Computed values

compound & symmetry & case & experiment & functional & result \\
\hline
LaSb$_{3}$Te$_{7}$Se$_{2}$ & C222$_{1}$ & - & - & HSEsol & mean atomic volume 33.9 Å³ per atom \\
Cs2I3O8(IO3) & P21 & temperature: 300 & - & HSE06 & lattice contribution to the thermal conductivity at 300 K, maximum over all directions (Boltzmann transport, HSE06) 0.74 W m⁻¹ K⁻¹; average isotopically pure lattice thermal conductivity at 300 K (BTE, HSE06) 0.56 W m⁻¹ K⁻¹; HSE06-BTE ratio of four-phonon to total scattering for heat-conducting modes at T = 300 K 15.8 %; thermal-conductivity-weighted median phonon mean free path at 300 K from HSE06 BTE calculations 5.2 nm; 300 K lattice thermal conductivity (LTC) along a from the Peierls–Boltzmann equation using HSE06 0.71 W m⁻¹ K⁻¹; phononic thermal conductivity κ$_{ph}$ parallel to the crystallographic b axis at 300 K from the BTE at the HSE06 level 0.45 W m⁻¹ K⁻¹ \\
orthorhombic magnesium germanium nitride & Pna2$_{1}$ & - & - & Boltzmann equation in r²SCAN & off-diagonal share of the lattice thermal conductivity at 300 K from r2SCAN Boltzmann transport 0.40 %; r2SCAN Boltzmann-transport lattice thermal conductivity anisotropy (highest/lowest direction) at 300 K 1.08; κ$_{lat}$ along the lowest-conductivity axis (T = 300 K, r²SCAN) 62.0 W m⁻¹ K⁻¹; average phonon broadening relative to mode frequency at 300 K from the BTE with the r2SCAN functional 0.41 %; Tr(κ$_{L}$)/3 at 300 K from DFT (r2SCAN) and the Boltzmann transport equation 65.40 W m⁻¹ K⁻¹ \\
t-platinum dibismuthide & - & - & - & the Boltzmann equation for a metal (r²SCAN, scaled by Ziman's formula, with PBEsol's spin-orbit correction) & ρ$_{ph}$(77 K) from Ziman's formula (r2SCAN, with any SOC correction) 16.92 μΩ cm \\
rubidium tungsten oxide Rb$_{12}$WO$_{6}$ & R-3 & - & - & r2SCAN & calculated density 2.59 g cm⁻³; E$_{hull}$ (compound itself excluded from the hull) 59 meV/atom; atomisation energy per atom 3.00 eV per atom; electronic density of states at the Fermi level N(E$_{F}$) 0.35 per eV per atom \\
(010)-oriented Zn$_{2}$GaGeI$_{3}$ surface & Pmm2 & - & - & r2SCAN & specific surface energy 0.19 J m⁻² \\
Si$_{3}$P$_{4}$ & C2/m & - & - & r2SCAN & calculated density 2.04 g cm⁻³; atomisation energy per atom 4.06 eV per atom \\
NaBiTeSe & F-43m & - & - & phonons at Γ and the response to a field (r²SCAN+rVV10) & static dielectric constant used in AMSET 44.9; effective polar phonon energy 18 meV \\
(211)-oriented RuSb$_{2}$O$_{6}$ surface & P4$_{2}$/mnm & - & - & r2SCAN & E$_{vac}$ − E$_{F}$ 5.17 eV \\
Li$_{3}$Hg$_{5}$Bi intermetallic & P-62m & - & - & PBEsol & modulus of elasticity in shear 8 GPa; elastic modulus (E) 22 GPa \\
B$_{6}$N & R-3m & - & - & r2SCAN & formation energy per atom -0.37 eV per atom \\
bismuth iron indium oxide Bi$_{2}$FeInO$_{6}$ & Pc & - & - & r²SCAN+U & calculated smallest direct band-gap energy E$_{g}$,dir 2.53 eV \\
Sc2NiCu & Fm-3m & - & - & r2SCAN & electrical resistivity at 300 K 16.4 μΩ cm \\
lithium molybdenum oxide LiMoO$_{2}$ & F-43m & - & - & Boltzmann equation in r²SCAN & off-diagonal share of the lattice thermal conductivity at 300 K from r2SCAN Boltzmann transport 2.96 %; r2SCAN Boltzmann-transport lattice thermal conductivity anisotropy (highest/lowest direction) at 300 K 1.00; smallest principal value of the lattice thermal conductivity tensor at 300 K from the Boltzmann transport equation with r²SCAN 12.73 W m⁻¹ K⁻¹; average phonon broadening relative to mode frequency at 300 K from the BTE with the r2SCAN functional 1.89 %; Tr(κ$_{L}$)/3 at 300 K from DFT (r2SCAN) and the Boltzmann transport equation 12.73 W m⁻¹ K⁻¹ \\
strontium hexaaluminate & P6$_{3}$mc & - & SrAl12O19 (magnetoplumbite, P63/mmc): band gap = 7.6 eV (approximate) & HSE06 & calculated E$_{g}$ 6.54 eV \\
ScTiRuRh & F-43m & (211) surface & - & r2SCAN & specific surface energy 2.39 J m⁻² \\
Ti$_{2}$Zn$_{3}$Al$_{3}$ intermetallic & Pmmm & - & - & r2SCAN & net magnetic moment μ 0.00 Bohr magnetons per atom \\
bismuth oxide & P-42$_{1}$c & - & band gap = 2.58 eV (β, indirect) & r²SCAN+rVV10 & calculated E$_{g}$ 1.94 eV \\
KBaPb$_{2}$Hf$_{2}$TiTaS$_{12}$ & Pm & gap: own, wavelength: 248, period: 100, width: 30, height: 150 & - & Meep, on r²SCAN & WGP extinction ratio at 248 nm 39.5 dB; wire-grid transmittance T at λ = 248 nm 43 % \\
alpha-bismuth tetratitanate & - & - & - & r2SCAN & electronic contribution to the dielectric constant from r2SCAN 6.09 \\
calcium zirconium oxide Ca$_{2}$Zr$_{7}$O$_{16}$ & P-1 & - & - & r2SCAN & B$_{0}$ 187 GPa \\
Li$_{4}$Al$_{4}$Ti$_{2}$Nb$_{4}$WO$_{25}$ & P1 & - & - & HSE06 & calculated E$_{g}$ 2.63 eV \\
Ba$_{2}$FeSbS$_{5}$ & Pnma & - & - & r²SCAN+rVV10 & calculated density 4.27 g cm⁻³; E$_{hull}$ (compound itself excluded from the hull) -15 meV/atom; atomisation energy per atom 4.49 eV per atom \\
cesium rubidium lead germanide Cs$_{3}$RbPb$_{2}$Ge$_{2}$ & C2 & - & - & r2SCAN & calculated smallest direct band-gap energy E$_{g}$,dir 1.16 eV \\